DFT results

Cl dopant at the O site of amorphous Ga-Zn-O with cation ratio Ga:Zn = 1:5 by r2SCAN (remark: a learned potential made the glass; not checked against measurements; some of its traps are shallow in r2SCAN, and may ionise in a larger cell) -> site-to-site variation (standard deviation) of the +1/-1 defect level 0.42 eV
substitutional F at the O site in amorphous InGaZnO$_4$ by HSE06 (relaxed in HSE06) (remark: a learned potential made the glass; not checked against measurements; some sites trap no further electrons; some of its traps are shallow in r2SCAN, and may ionise in a larger cell) -> site-to-site variation (standard deviation) of the +1/-1 defect level 0.38 eV
an O vacancy holding two H in amorphous In-Ga-Zn oxide (In:Ga:Zn = 1:3:6) by HSE06 (remark: a learned potential made the glass; not checked against measurements; the RPA puts such levels lower in energy) -> site-to-site variation (standard deviation) of the +2/0 defect level 0.17 eV, σ of ε(+2/0) over sites, after any downhill hop at each charge 0.14 eV
interstitial hydrogen in amorphous gallium zinc oxide (Ga:Zn = 1:1) by HISS (remark: a learned potential made the glass; not checked against measurements; some of its traps are shallow in r2SCAN, and may ionise in a larger cell) -> site-to-site variation (standard deviation) of the +1/-1 defect level 0.18 eV, σ of ε(+1/-1) over sites, after any downhill hop at each charge 0.17 eV
oxygen vacancy in amorphous In–Zn–O (In:Zn = 1:2) by r2SCAN (remark: a learned potential made the glass; not checked against measurements; the RPA puts such levels lower in energy; leaves out sites that trap nothing; some of its traps are shallow in r2SCAN, and may ionise in a larger cell) -> site-to-site variation (standard deviation) of the +2/0 defect level 0.34 eV, σ of ε(+2/0) over sites, after any downhill hop at each charge 0.30 eV, std. dev. over sites of the (+2/0) charge-state transition level, both charges at a fixed site 0.42 eV
O vacancy holding one H in amorphous In-Zn oxide (In:Zn = 1:1) by HSE06 (remark: a learned potential made the glass; not checked against measurements; the RPA puts such levels lower in energy; leaves out sites that trap nothing; some of its traps are shallow in r2SCAN, and may ionise in a larger cell) -> site-to-site variation (standard deviation) of the +1/-1 defect level 0.36 eV, σ of ε(+1/-1) over sites, after any downhill hop at each charge 0.25 eV
oxygen vacancy in amorphous In–Ga–O (In:Ga = 1:5) by HSE06 (remark: a learned potential made the glass; not checked against measurements; the RPA puts such levels lower in energy) -> site-to-site variation (standard deviation) of the +2/0 defect level 0.41 eV, σ of ε(+2/0) over sites, after any downhill hop at each charge 0.28 eV, std. dev. over sites of the (+2/0) charge-state transition level, both charges at a fixed site 0.45 eV
oxygen vacancy in amorphous In–Ga–Zn–O (In:Ga:Zn = 2:1:1) by HSE06 (remark: a learned potential made the glass; not checked against measurements; the RPA puts such levels lower in energy; some of its traps are shallow in r2SCAN, and may ionise in a larger cell) -> site-to-site variation (standard deviation) of the +2/0 defect level 0.35 eV, σ of ε(+2/0) over sites, after any downhill hop at each charge 0.32 eV, std. dev. over sites of the (+2/0) charge-state transition level, both charges at a fixed site 0.30 eV
interstitial H in amorphous In-Ga-Zn oxide (In:Ga:Zn = 1:2:1) by HSE06 (relaxed in HSE06) (remark: a learned potential made the glass; not checked against measurements; the RPA puts such levels lower in energy) -> site-to-site standard deviation of the charge transition level ε(+1/-1) with the -1 state restricted to the hydride 0.25 eV
an O vacancy holding one H in amorphous In-Ga oxide (In:Ga = 3:1) by HSE06 (remark: a learned potential made the glass; not checked against measurements; the RPA puts such levels lower in energy; leaves out sites that trap nothing; some of its traps are shallow in r2SCAN, and may ionise in a larger cell) -> site-to-site variation (standard deviation) of the +1/-1 defect level 0.34 eV, σ of ε(+1/-1) over sites, after any downhill hop at each charge 0.37 eV
oxygen vacancy in amorphous In–Zn–O (In:Zn = 2:1) by r2SCAN (remark: a learned potential made the glass; not checked against measurements; the RPA puts such levels lower in energy; leaves out sites that trap nothing; some of its traps are shallow in r2SCAN, and may ionise in a larger cell) -> site-to-site variation (standard deviation) of the +2/0 defect level 0.33 eV, σ of ε(+2/0) over sites, after any downhill hop at each charge 0.31 eV, std. dev. over sites of the (+2/0) charge-state transition level, both charges at a fixed site 0.35 eV
interstitial oxygen in amorphous indium gallium oxide (In:Ga = 1:2) by HSE06 (relaxed in HSE06) (remark: a learned potential made the glass; not checked against measurements, and a related check on crystals missed) -> site-to-site variation (standard deviation) of the 0/-2 defect level 0.19 eV, site-to-site variation (standard deviation) of the 0/-1 defect level 0.34 eV, site-to-site variation (standard deviation) of the -1/-2 defect level 0.24 eV, std. dev. among sites of the 0/-2 transition energy level w.r.t. the VBM 0.21 eV, std. dev. among sites of the 0/-1 transition energy level w.r.t. the VBM 0.35 eV, std. dev. among sites of the -1/-2 transition energy level w.r.t. the VBM 0.28 eV
H_i in a-In-Ga-Zn-O (In:Ga:Zn = 1:1:2) by r2SCAN (remark: a learned potential made the glass; not checked against measurements; the RPA puts such levels lower in energy; some of its traps are shallow in r2SCAN, and may ionise in a larger cell) -> site-to-site variation (standard deviation) of the +1/-1 defect level 0.21 eV, σ of ε(+1/-1) over sites, after any downhill hop at each charge 0.21 eV
N on O's site in amorphous In-Ga-Zn oxide (In:Ga:Zn = 3:2:1) by DD-PBE0 (remark: a learned potential made the glass; not checked against measurements, and a related check on crystals missed) -> site-to-site variation (standard deviation) of the +1/-1 defect level 0.26 eV, std. dev. among sites of the +1/-1 transition energy level w.r.t. the VBM 0.26 eV
O vacancy holding one H in amorphous Ga-Zn oxide (Ga:Zn = 1:2) by HSE06 (relaxed in HSE06) (remark: a learned potential made the glass; not checked against measurements; the RPA puts such levels lower in energy; some of its traps are shallow in r2SCAN, and may ionise in a larger cell) -> site-to-site variation (standard deviation) of the +1/-1 defect level 0.21 eV, σ of ε(+1/-1) over sites, after any downhill hop at each charge 0.29 eV
an O vacancy holding one H in amorphous In-Ga-Zn oxide (In:Ga:Zn = 1:1:4) by HSE06 (relaxed in HSE06) (remark: a learned potential made the glass; not checked against measurements; the RPA puts such levels lower in energy; some of its traps are shallow in r2SCAN, and may ionise in a larger cell) -> site-to-site variation (standard deviation) of the +1/-1 defect level 0.20 eV, σ of ε(+1/-1) over sites, after any downhill hop at each charge 0.18 eV
O vacancy binding two H atoms in amorphous In-Ga-Zn-O (In:Ga:Zn = 2:1:2) by HSE06 (remark: a learned potential made the glass; not checked against measurements; the RPA puts such levels lower in energy) -> site-to-site variation (standard deviation) of the +2/0 defect level 0.10 eV, σ of ε(+2/0) over sites, after any downhill hop at each charge 0.16 eV
N_O defect in a-In-Ga-Zn-O with a cation ratio of In:Ga:Zn = 3:1:1 by HSE06 (remark: a learned potential made the glass; not checked against measurements, and a related check on crystals missed) -> site-to-site variation (standard deviation) of the +1/-1 defect level 0.32 eV, std. dev. among sites of the +1/-1 transition energy level w.r.t. the VBM 0.29 eV
N_O defect in a-In-Ga-Zn-O with a cation ratio of In:Ga:Zn = 3:1:2 by r2SCAN (remark: a learned potential made the glass; not checked against measurements, and a related check on crystals missed) -> site-to-site variation (standard deviation) of the +1/-1 defect level 0.23 eV, std. dev. among sites of the +1/-1 transition energy level w.r.t. the VBM 0.26 eV
hydrogen-occupied oxygen vacancy (one H) in a-In-Ga-Zn-O, metal atomic ratio In:Ga:Zn = 4:1:1 by HSE06 (remark: a learned potential made the glass; not checked against measurements; the RPA puts such levels lower in energy; leaves out sites that trap nothing; some of its traps are shallow in r2SCAN, and may ionise in a larger cell) -> site-to-site variation (standard deviation) of the +1/-1 defect level 0.29 eV, σ of ε(+1/-1) over sites, after any downhill hop at each charge 0.32 eV
O_i in a-In-Ga-Zn-O (In:Ga:Zn = 4:2:3) by DD-PBE0 (remark: a learned potential made the glass; not checked against measurements, and a related check on crystals missed) -> site-to-site variation (standard deviation) of the 0/-2 defect level 0.29 eV, std. dev. among sites of the 0/-2 transition energy level w.r.t. the VBM 0.27 eV
two H sitting in one O vacancy of amorphous In-Zn oxide having In:Zn = 1:5 by DD-PBE0 (remark: a learned potential made the glass; not checked against measurements) -> site-to-site variation (standard deviation) of the +2/0 defect level 0.15 eV, σ of ε(+2/0) over sites, after any downhill hop at each charge 0.15 eV
N on O's site in amorphous In-Zn oxide (In:Zn = 5:1) by DD-PBE0 (remark: a learned potential made the glass; not checked against measurements, and a related check on crystals missed; a single hole may be bound too weakly) -> site-to-site variation (standard deviation) of the +1/0 defect level 0.37 eV, site-to-site variation (standard deviation) of the 0/-1 defect level 0.42 eV, std. dev. among sites of the +1/0 transition energy level w.r.t. the VBM 0.43 eV, std. dev. among sites of the 0/-1 transition energy level w.r.t. the VBM 0.47 eV
oxygen interstitial in a-In$_2$O$_3$ by HSE06 (remark: a learned potential made the glass; not checked against measurements, and a related check on crystals missed) -> site-to-site variation (standard deviation) of the 0/-2 defect level 0.29 eV, std. dev. among sites of the 0/-2 transition energy level w.r.t. the VBM 0.33 eV
two H sitting in one O vacancy of amorphous In-Ga oxide having In:Ga = 1:1 by DD-PBE0 (remark: a learned potential made the glass; not checked against measurements) -> site-to-site variation (standard deviation) of the +2/0 defect level 0.22 eV, σ of ε(+2/0) over sites, after any downhill hop at each charge 0.25 eV
N dopant at the O site of amorphous In-Zn-O with cation ratio In:Zn = 1:3 by HISS (remark: a learned potential made the glass; not checked against measurements, and a related check on crystals missed; a single hole may be bound too weakly) -> site-to-site variation (standard deviation) of the +1/0 defect level 0.42 eV, site-to-site variation (standard deviation) of the 0/-1 defect level 0.33 eV, std. dev. among sites of the +1/0 transition energy level w.r.t. the VBM 0.43 eV, std. dev. among sites of the 0/-1 transition energy level w.r.t. the VBM 0.34 eV
an O vacancy holding two H in amorphous Ga2O3 by r2SCAN (remark: a learned potential made the glass; not checked against measurements; the RPA puts such levels lower in energy) -> site-to-site variation (standard deviation) of the +2/0 defect level 0.09 eV, σ of ε(+2/0) over sites, after any downhill hop at each charge 0.11 eV
F_O defect in a-In-Ga-Zn-O with a cation ratio of In:Ga:Zn = 10:1:1 by DD-PBE0 (remark: a learned potential made the glass; not checked against measurements; some sites trap no further electrons; some of its traps are shallow in r2SCAN, and may ionise in a larger cell) -> site-to-site variation (standard deviation) of the +1/-1 defect level 0.39 eV
two H sitting in one O vacancy of amorphous In-Ga oxide having In:Ga = 2:1 by r2SCAN (remark: a learned potential made the glass; not checked against measurements; the RPA puts such levels lower in energy) -> site-to-site variation (standard deviation) of the +2/0 defect level 0.14 eV, σ of ε(+2/0) over sites, after any downhill hop at each charge 0.17 eV
interstitial H in amorphous In-Ga-Zn oxide (In:Ga:Zn = 2:3:1) by HSE06 (remark: a learned potential made the glass; not checked against measurements; the RPA puts such levels lower in energy) -> site-to-site standard deviation of the charge transition level ε(+1/-1) with the -1 state restricted to the hydride 0.24 eV
an O vacancy holding two H in amorphous Ga-Zn oxide (Ga:Zn = 5:1) by DD-PBE0 (remark: a learned potential made the glass; not checked against measurements) -> site-to-site variation (standard deviation) of the +2/0 defect level 0.25 eV, σ of ε(+2/0) over sites, after any downhill hop at each charge 0.30 eV
N on O's site in amorphous In-Ga-Zn oxide (In:Ga:Zn = 5:1:3) by HISS (remark: a learned potential made the glass; not checked against measurements, and a related check on crystals missed; a single hole may be bound too weakly) -> site-to-site variation (standard deviation) of the +1/0 defect level 0.53 eV, site-to-site variation (standard deviation) of the 0/-1 defect level 0.57 eV, std. dev. among sites of the +1/0 transition energy level w.r.t. the VBM 0.47 eV, std. dev. among sites of the 0/-1 transition energy level w.r.t. the VBM 0.58 eV